First-principles data

ScGaAlN3 in No. 156; DFT (PBEsol); bulk modulus 231 GPa
PtNiGeSi in No. 6, pressurized to 10 GPa; DFT (PBE); density of states within about 0.2 eV of the Fermi level 0.338 states/eV per atom
zinc-blende AlP in F-43m, +1.12% shear strain between [110] and [001]; DFT-LDA; mean distance to the nearest neighbour 2.348 Å; shortest distance from P to its first shell of neighbours 2.348 Å; longest distance from P to its first shell of neighbours 2.358 Å
PbSiP2 in No. 160; GLLB-SC; mean electron mass 0.36 electron masses
HfFe5Sn2Ge2 in No. 8, (100) biaxial strain, ε = +3%; DFT (PBE); computed band gap 0.00 eV
SnHfSe4 in No. 65; DFT (PBE); density of states within about 0.2 eV of the Fermi level 0.172 states/eV per atom
Th2Sb2SeS in No. 11, pressurized to 3 GPa; SevenNet-l3i5 (machine-learned potential); volume 25.1 Å³ per atom
K5Cl3Br2 in No. 71; r2SCAN+D3(BJ); computed band gap 5.32 eV